Simulation summary

G0W0@ωB97X-D3(BJ)//ωB97X-D3(BJ) predicts that gaseous Ta(SH)4 (name: tetrakis(sulfanyl)tantalum) (remark: not checked against measurements) has an ionization energy of occupied level 13, counted from the highest, degenerate levels grouped of 22.5 eV.
G0W0@ωB97X-D3(BJ)//ωB97X-D3(BJ) gives gaseous MnCp(C2H4)(CO)2 (name: dicarbonyl(cyclopentadienyl)(ethylene)manganese) (remark: not checked against measurements) an ionization energy of occupied level 13, counted from the highest, degenerate levels grouped of 15.5 eV, an ionization energy of occupied level 14, counted from the highest, degenerate levels grouped of 16.0 eV, an ionization energy of occupied level 15, counted from the highest, degenerate levels grouped of 17.9 eV, an ionization energy of occupied level 16, counted from the highest, degenerate levels grouped of 17.9 eV, an ionization energy of occupied level 17, counted from the highest, degenerate levels grouped of 18.4 eV and an ionization energy of occupied level 18, counted from the highest, degenerate levels grouped of 18.5 eV.
G0W0@ωB97X-D3(BJ)//ωB97X-D3(BJ) predicts that gaseous PdCpF (name: (cyclopentadienyl)fluoropalladium) (remark: not checked against measurements; a ground state's spin is unsure) has an ionization energy of occupied level 13, counted from the highest, degenerate levels grouped of 13.5 eV, an ionization energy of occupied level 14, counted from the highest, degenerate levels grouped of 14.2 eV, an ionization energy of occupied level 15, counted from the highest, degenerate levels grouped of 14.6 eV, an ionization energy of occupied level 16, counted from the highest, degenerate levels grouped of 14.9 eV, an ionization energy of occupied level 17, counted from the highest, degenerate levels grouped of 14.9 eV and an ionization energy of occupied level 18, counted from the highest, degenerate levels grouped of 18.6 eV.
G0W0@ωB97X-D3(BJ)//ωB97X-D3(BJ) predicts that gaseous TaCl4(OEt) (name: tetrachloro(ethoxo)tantalum) (remark: not checked against measurements) has an ionization energy of occupied level 13, counted from the highest, degenerate levels grouped of 14.4 eV, an ionization energy of occupied level 14, counted from the highest, degenerate levels grouped of 14.5 eV, an ionization energy of occupied level 15, counted from the highest, degenerate levels grouped of 15.8 eV, an ionization energy of occupied level 16, counted from the highest, degenerate levels grouped of 17.2 eV, an ionization energy of occupied level 17, counted from the highest, degenerate levels grouped of 17.4 eV and an ionization energy of occupied level 18, counted from the highest, degenerate levels grouped of 21.4 eV.
G0W0@ωB97X-D3(BJ)//ωB97X-D3(BJ) predicts that gaseous ClF2 (name: chlorine difluoride) (remark: not checked against measurements) has an ionization energy of occupied level 13, counted from the highest, degenerate levels grouped of 26.9 eV, an ionization energy of occupied level 14, counted from the highest, degenerate levels grouped of 27.9 eV, an ionization energy of occupied level 15, counted from the highest, degenerate levels grouped of 37.2 eV and an ionization energy of occupied level 16, counted from the highest, degenerate levels grouped of 37.6 eV.
G0W0@ωB97X-D3(BJ)//ωB97X-D3(BJ) predicts that gaseous B(vinyl)2 (name: divinylboron) (remark: not checked against measurements) has an ionization energy of occupied level 13, counted from the highest, degenerate levels grouped of 20.0 eV and an ionization energy of occupied level 14, counted from the highest, degenerate levels grouped of 24.2 eV.
G0W0@ωB97X-D3(BJ)//ωB97X-D3(BJ) predicts that gaseous Hf(vinyl)(NMe2)3 (name: tris(dimethylamido)(vinyl)hafnium) (remark: not checked against measurements) has an ionization energy of occupied level 13, counted from the highest, degenerate levels grouped of 19.8 eV, an ionization energy of occupied level 14, counted from the highest, degenerate levels grouped of 22.8 eV, an ionization energy of occupied level 15, counted from the highest, degenerate levels grouped of 27.0 eV and an ionization energy of occupied level 16, counted from the highest, degenerate levels grouped of 39.2 eV.